| Formula | Symmetry | Case | Functional | Defect formation energy [eV] |
|---|---|---|---|---|
| TiTe | I4$_{1}$md, tetragonal | neutral C interstitial (C$_{\mathrm{i}}$), Ti-rich case, periodic cell with 36 atoms | DFT (PBEsol) | 2.2 |